Compound & Space group & Case & Theory & Lattice thermal conductivity at room temperature, averaged over x, y and z [W/m-K] & Phonon thermal conductivity perpendicular to the c-axis at room temperature [W/m-K] & Lattice thermal conductivity κ$_{L}$ along c at room temperature [W/m-K] & Orientation-averaged phonon thermal conductivity at room temperature for isotopically pure material [W/m-K] & lab value \\
\hline
magnesite (MgCO3) & R-3c & +1% biaxial strain in the (0001) plane & PET-MAD-S 1.6+D3(BJ) (machine-learned potential) & 16.60 & 16.52 & 16.77 & 17.06 & unstrained MgCO3 (magnesite, R-3c): thermal conductivity = 5.83 W/(m K) \\
magnesium aluminium oxide spinel & Fd-3m & -3% uniaxial deformation along [001] & PET-OMAD-S (machine-learned potential) & 30.39 & 30.15 & 30.87 & 30.74 & unstrained MgAl2O4 (spinel, Fd-3m): thermal conductivity = 15.1 W/(m K) (ceramic), thermal conductivity = 14.6 W/(m K) (300 K), thermal conductivity = 0.15 W/(cm K) (single crystal, 298 K) \\